MgMn3Ni3Ir (R-3m); r2SCAN meta-GGA; ΔH_f -0.3 eV atom⁻¹
WRe (#221); DFT (PBE); ΔH_f 0.1 eV atom⁻¹
FeSeI (#24); r2SCAN meta-GGA; ΔH_f -0.3 eV atom⁻¹
Ta2Nb2O5F10 (#44); r2SCAN+rVV10; ΔH_f -3.2 eV atom⁻¹